First-principles data

FeNi2 (P-62m), neutral H interstitial, 27-atom cell by r2SCAN+rVV10 → density of states within about 0.4 eV of the Fermi level 0.762 states/eV per atom, spin polarisation near the Fermi level -64.14 %, net spin moment of the cell 37.62 μB, largest spin moment on one atom 3.020 μB
ordered TaW0.5Mo0.5Se4 (No. 1), Se-site S (site 7 of 8), on 1 of 16 sublattice sites by rVV10 → density of states within about 0.4 eV of the Fermi level 0.513 states/eV per atom